According to r2SCAN, Hg₃Mg₃Li₂SiS₉ in Cm, no. 8 has a shear modulus of 17 GPa and a Young's modulus of 46 GPa.
At the r2SCAN+rVV10 level, GaZn₃NaSe₅ in P2₁3, no. 198 shows a shear modulus of 25 GPa and a Young's modulus of 64 GPa.
According to r2SCAN+rVV10, HfHgSe₂ in P3̄m1, no. 164 has a shear modulus of 13 GPa and a Young's modulus of 33 GPa.
According to r2SCAN+rVV10, Hg₃MgTe₄ in I4̄2m, no. 121 has a shear modulus of 13 GPa and a Young's modulus of 35 GPa.
At the r2SCAN level, L12 Rh₃Ta shows a shear modulus of 165 GPa and a Young's modulus of 416 GPa.
At the r2SCAN level, MgGeP₂ in P4₁2₁2, no. 92 shows a shear modulus of 24 GPa and a Young's modulus of 64 GPa.
According to r2SCAN+U, Fe₂MgO₃ in C2/c, no. 15 has a shear modulus of 79 GPa and a Young's modulus of 205 GPa.
According to r2SCAN+rVV10, WAl₂N₄ in R3̄, no. 148 has a shear modulus of 62 GPa and a Young's modulus of 166 GPa.
At the r2SCAN+rVV10 level, Ag2Ta4O11 in R-3c shows a shear modulus of 55 GPa and a Young's modulus of 152 GPa.
According to r2SCAN, Hf₅RbN₆ in R3̄m, no. 166 has a shear modulus of 119 GPa and a Young's modulus of 295 GPa.
At the r2SCAN level, Cu₂Fe₂Si in Cmcm, no. 63 shows a shear modulus of 70 GPa and a Young's modulus of 186 GPa.
At the r2SCAN level, Pa2GeO6 in Cm shows a shear modulus of 58 GPa and a Young's modulus of 153 GPa.
According to r2SCAN, rock-salt NbC in Fm-3m has a shear modulus of 215 GPa and a Young's modulus of 524 GPa. In the lab, it shows a shear modulus of 188 GPa (B1, 300 K) and a Young's modulus of 580 GPa.
According to r2SCAN, Ti₂Hf₅N₈ in Immm, no. 71 has a shear modulus of 183 GPa and a Young's modulus of 444 GPa.
At the r2SCAN+rVV10 level, CsNi10Sn2Te4 in P4/mmm shows a shear modulus of 22 GPa and a Young's modulus of 55 GPa.
According to r2SCAN+rVV10, Al₅In₄Sb₉ in I4̄m2, no. 119 has a shear modulus of 27 GPa and a Young's modulus of 70 GPa.
At the r2SCAN+rVV10 level, Ga7As3O18 in P-1 shows a shear modulus of 76 GPa and a Young's modulus of 193 GPa.
According to r2SCAN+rVV10, AlGa₂As₃ in Pmn2₁, no. 31 has a shear modulus of 47 GPa and a Young's modulus of 116 GPa.
According to PBEsol, BiRh₂Zr in I4/mmm, no. 139 has a shear modulus of 47 GPa and a Young's modulus of 128 GPa.
At the r2SCAN level, IrFeSc₄CsTe₂ in P4/mmm, no. 123 shows a shear modulus of 24 GPa and a Young's modulus of 58 GPa.
According to r2SCAN, InPt₄Hf₄Sb₃ in P4̄3m, no. 215 has a shear modulus of 45 GPa and a Young's modulus of 122 GPa.
According to r2SCAN+rVV10, HgMg₃Se₃S in R3m, no. 160 has a shear modulus of 16 GPa and a Young's modulus of 45 GPa.
At the r2SCAN level, Nb₃SrO₆ in P6̄, no. 174 shows a shear modulus of 52 GPa and a Young's modulus of 133 GPa.
At the r2SCAN level, Nd2Mn2O7 in Fd-3m shows a shear modulus of 106 GPa and a Young's modulus of 269 GPa.